Calculated properties

Within optB88-vdW//r2SCAN+rVV10, the reaction [C5H14NSi]* + Hf(NMe2)4 → NMe2* + [C5H14NSi]Hf(NMe2)3* (Hf(NMe2)4 = tetrakis(dimethylamido)hafnium) at a full inhibitor layer of (dimethylamino)trimethylsilane (bound by SiMe3(NMe2) → SiC5H14N* + ½ H2; 2.0 per nm²) on bare Mo(110) (1.54 nm² cell) (remark: not checked against measurements) is found to have a transition-state energy (relative to the separated reactants) of 1.82 eV, an activation barrier (from the adsorbed state) of 2.60 eV and a reaction energy (from the separated reactants to the adsorbed products) of -0.26 eV. Within HSE06 ΔSCF on r2SCAN+rVV10 geometries, a Cl atom (bonded to Si of the surface; one of 2 alike) of reacted HfCl4 (split into Cl2Hf (on N and Si) and 2 × Cl (on Si)) on adsorbate-free β-Si₃N₄(101̄0) (surface coverage 0.76 nm⁻²) (remark: its lab check passed, but had no case like this; other products may be lower) is found to have a core-level Cl 2p3/2 binding energy (from the vacuum level of the adsorbate-free surface, calibrated to one measured line) of 205.43 eV. gaseous ZnEt2(SMe2)⁻ (doublet, in loosely held pieces, anion of: (dimethyl sulfide)diethylzinc) was studied in ωB97X-D3(BJ) (remark: more diffuse functions might bind the anion more; the ion is at best metastable), where its zero-point energy equals 5.565 eV. Within ωB97M-V/SMD//B3LYP-D4, the aqueous reaction Si(NH₂)₃-NHSiF₃ + HF₂⁻ (Si–N scission, SiN_x cluster model) (microsolvated by 3 extra waters, 1 mol/L etchant, associative route) (remark: this method missed its lab check; in ωB97M-V/SMD it lies below a neighboring minimum, so is no barrier from that side) is found to have a Gibbs energy of the third transition state relative to the separated reactants (Si-N breaks and H transfer, 25 °C) of 41.2 kJ/mol. Within PBEsol ΔSCF on r2SCAN+rVV10 geometries, an F atom (bonded to Si of the surface; F-surface Si 1.58 Å) of reacted NF3 (split into FNO (with O from the slab, with no bond to the surface) and 2 × F (on Si)) on dried a-SiO₂ with strained, exposed Si atoms and 1.4 free OH groups per nm² (surface coverage 0.69 nm⁻²) (remark: not checked against measurements; one small patch, and a learned potential made the glass; the surface is metastable, as it has a lower form; other products may be lower) is found to have a core-level F 1s binding-energy shift (relative to F bonded to N in gaseous NF3) of -2.30 eV. AsH₃ on the 0.25 ML hcp-O (2×2) precovered Ru(0001) surface (coverage 0.99 per nm², reacted: split into As (on Ru) and 3 × H (on Ru), 3 As-H bonds opened) was studied in r2SCAN+rVV10 (remark: not checked against measurements; other products may be lower), where its reactive adsorption energy from the gas (negative if exothermic) equals -3.17 eV. breakdown of CH₂CO already adsorbed on nickel (111) into CH₂* and CO* was studied in r2SCAN+rVV10//rev-vdW-DF2 (remark: not checked against measurements), where its reaction energy (each species adsorbed separately) equals -0.68 eV. Within r2SCAN, Al substituting for W at the coincidence interface of tetragonal WSi2(110) with Ti-terminated TiN(111) (most stable site, one solute atom per 0.71 nm², matched at 4:9 surface cells, rotated by 0.2°, TiN strained by 1.2% and 0.4%) (remark: an idealized interface, with no sites tried inside the TiN) is found to have a shortest Al-Si distance from the solute of 2.43 Å, a shortest Al-Ti distance from the solute of 2.63 Å, a shortest Al-W distance from the solute of 2.95 Å, a Bader charge of the Al solute of 1.33 e, a Hirshfeld magnetic moment of the Al solute of 0.00 μB and a Voronoi volume of the Al solute of 14.4 Å³. Within PBE0-D3(BJ)//ωB97X-D3(BJ), the gas-phase dissociative ionization e⁻ + PH2(SiMe3) → PH(SiMe3)⁺ (rearranged) + H + 2 e⁻ (remark: not checked against measurements) is found to have a thermochemical threshold energy at 0 K of 10.47 eV. Within scalar-relativistic PBE0, a free pair of neutral rubidium and gold atoms (for the lowest-energy unrestricted determinant found) (remark: unlike r2SCAN's) is found to have a net number of unpaired spins (0.45 Å apart) of 2. Within r2SCAN+rVV10, a lone Ru adatom on W-terminated WC(0001) with nothing else adsorbed (remark: this method missed its lab check on metal adatoms) is found to have an adsorption energy from the free atom (negative if bound) of -5.971 eV. Within ωB97M-V//PBE0-D3(BJ), the gas-phase reaction Y(nacnac)3 → Y(nacnac)2 + nacnac (nacnac: N,N'-dimethyl-2,4-pentanediiminato) (remark: not checked against measurements; the functionals disagree widely) is found to have a bond dissociation enthalpy at 298 K of 490.7 kJ/mol, a Gibbs energy of reaction at 298 K and 1 bar of 421 kJ/mol, a Gibbs energy of reaction at 500 K and 1 bar of 373 kJ/mol and a Gibbs energy of reaction at 700 K and 1 bar of 327 kJ/mol. Within HSE06, interstitial Ga in InGaZnO4 (P2/m) (Ga and Zn ordered in rows, charge +2, spin 1/2, about Cs symmetry, nucleus: In with 4 O at 2.07 to 2.12 Å, 2 Ga at 2.47 to 2.92 Å and 2 Zn at 2.89 Å, part of the defect and with the most spin) (remark: this charge is never the stable one; the isotropic part lacks core polarization) is found to have a principal ¹¹⁵In hyperfine value (smallest in size) of 3575 MHz, a principal ¹¹⁵In hyperfine value (middle in size) of 3576 MHz and a principal ¹¹⁵In hyperfine value (largest in size) of 3821 MHz. Within r2SCAN-D4//ωB97X-D3(BJ), Ga–Br bond cleavage on electron attachment to gas-phase GaBr giving Br⁻ and neutral Ga (remark: not checked against measurements) is found to have a thermochemical threshold energy at 0 K of 0.92 eV. Within r2SCAN on r2SCAN+rVV10 geometries, intact adsorbed TiCl4 on OH-terminated m-HfO₂(1̄11) (terminal OH: 2.3 nm⁻², bridging OH: 2.3 nm⁻²) (surface coverage 0.76 nm⁻²) (remark: a bond of the surface opens) is found to have a shift of the vacuum level by the adsorbate (relative to the adsorbate-free surface) of 0.46 eV. the gas-phase dissociative electron attachment e⁻ + Mo(C2H4)(CO)3 → Mo(C2H4)(CO)2⁻ + CO was studied in r2SCAN-D4//ωB97X-D3(BJ) (remark: not checked against measurements), where its thermochemical threshold energy at 0 K equals 1.00 eV.